Simulation summary

1. Ba2Cr5S10 (space group P-1): r2SCAN meta-GGA Ba 5d partial density of states at the Fermi level per eV per Ba atom 0.056, Cr 3d partial density of states at the Fermi level per eV per Cr atom 0.28, S 3p partial density of states at the Fermi level per eV per S atom 0.29
2. Pd5ZnP (space group P4/mmm): r2SCAN meta-GGA reflectivity for light of wavelength 450 nm 59 %, reflectivity for light of wavelength 550 nm 59 %, reflectivity for light of wavelength 633 nm 61 %, reflectivity for light of wavelength 650 nm 61 %